According to r2SCAN on HSE06 geometries, substitutional aluminum in cubic diamond (C) (charge +1, spin 1, about C3v symmetry, nucleus: C with 4 C at 1.53 to 1.55 Å, 2.35 Å from the atom with the most spin, mean of 9 alike) (remark: probably depends on the cell's size; in a test radical the isotropic part was over 25% off the all-electron value) has an A_iso(¹³C) of 6.04 MHz and a b(¹³C) (where A∥ = a + 2b) of 2.20 MHz.
According to r2SCAN on HSE06 geometries, a complex of a carbon interstitial and interstitial fluorine in 4H-SiC (space group P63mc, #186) (4H polytype, charge -2, spin 1/2, about Cs symmetry, nucleus: C with 4 Si at 1.84 to 1.90 Å, 2.64 Å from the atom with the most spin, mean of 2 alike) (remark: in a test radical the isotropic part was over 25% off the all-electron value) has an A_iso(¹³C) of 65.7 MHz and a b(¹³C) (where A∥ = a + 2b) of 5.05 MHz.